| Crystal | Symmetry | Method | Mixing energy relative to NaAgC2 and NaAuC2 in the P4/mmm structure [meV/atom] |
|---|---|---|---|
| Na3AgAu2C6 | C2/m | optB86b-vdW | -1.957 |